First-principles data

formula; symmetry; case; theory; remark; result
alpha-MgH2; -; -; hybrid DFT (HSE06); -; calculated energy band gap 4.85 eV
antiperovskite Li3OBr; -; -; the try's gap plus its shift to 300 K, by r2SCAN's harmonic phonons, and in part a learned potential's expansion of a structure that it relaxed and DFT didn't; -; renormalised energy gap at room temperature based on r2SCAN phonons 4.69 eV
cubic F6 Na3 Sc1; Fm-3m; (111) facet; DFT (r2SCAN); -; ionization potential (IP) 7.66 eV
NH-bridged Si dimer with Cl on the left atom and CH3 on the right at +1% applied strain; -; -; DFT-PBE; -; "sum of the strain and steric energies 0.60 eV per dimer; E_ion 4.38 eV"
zinc-doped InP with a dopant concentration of 10^18.3 cm⁻³, annealed at 475 °C after growth at 475 °C, an anion share of 0 and a hydrogen partial pressure of 10^−1 bar; -; -; VASP (PBEsol with hybrid band edges); -; "log₁₀(p/cm⁻³) 16.82; acceptor ionisation energy 0.0341 eV; decimal logarithm of the compensation charge density in cm⁻³ 17.92; solute supersaturation Δμ -0.0619 eV"
tetragonal Na1 O4 Ti1 Y1; P4/nmm; -; hybrid DFT (HSE06); -; calculated smallest direct gap 3.73 eV
orthorhombic Ac1 Ge1 La1 Pt1; Amm2; -; DFT (r2SCAN); -; volume 27.9 A^3/atom
tetragonal Cl2 F2 K1 Sc1; P4/mmm; (001) facet; DFT (r2SCAN); -; E_surf 0.24 J/m2
monoclinic Cu4 Lu3 Sn4; C2/m; -; DFT (r2SCAN); -; formation enthalpy -0.47 eV per atom
0.7-micron-thick GaP with 1E15/cm³ doping; -; -; VASP (PBE); an upper limit; common logarithm of the tunnelling current at the onset of breakdown -20 A/cm²
orthorhombic La1 Ni1 Si2; Cmcm; -; DFT (r2SCAN); -; net spin moment 0.00 μ_B/atom
Ba6Ta2O11; Cm; -; DFT (r2SCAN); -; formation enthalpy -3.10 eV per atom